Formula & Case & Method & Remark & Segregation energy from a substitutional site in bulk NiSi (negative if bound) (most stable site) [eV] \\
\hline
Zn on the Si site at the (110) twin boundary in MnP-type NiSi & one solute per 0.68 nm² of boundary area & RPBE & not checked against measurements & -0.32 \\